DFT results

| crystal | space group | theory | result |
|---|---|---|---|
| BaPd3Al2 | No. 191 | r²SCAN | (ρλ)_max (worst transport axis) 56.7 ×10⁻¹⁶ Ω m² |
| MgV3Ru4 | P4/mmm | r²SCAN | (ρλ)_max (worst transport axis) 111 ×10⁻¹⁶ Ω m²; current spin polarisation P 11 % |
| Sc4AgGa3 | No. 123 | r²SCAN | (ρλ)_max (worst transport axis) 20.8 ×10⁻¹⁶ Ω m² |
| La2RhPt6B | No. 166 | r²SCAN | (ρλ)_max (worst transport axis) 15.8 ×10⁻¹⁶ Ω m² |